| Crystal | Space group | Method | Remark | E_mix (ref. Sr4CdInSi2 and Sr4CdInSn2, both Pmm2) [meV atom⁻¹] |
|---|---|---|---|---|
| orthorhombic Cd2In2SiSn3Sr8 | Fmm2, orthorhombic | r2SCAN meta-GGA | - | 5.097 |
| orthorhombic Cd2In2Si3SnSr8 | Fmm2, orthorhombic | DFT-LDA | doubtful: it includes the strain energy of another functional's geometry | 5.871 |